PBEsol at r2SCAN's lattice run on aluminium nitride, C-vacancy pair (C_N–Vac_N), q = +2, point group Cs finished: mean separation of the defect's carbon atom from 2 neighbouring aluminum atoms = 1.881 angstrom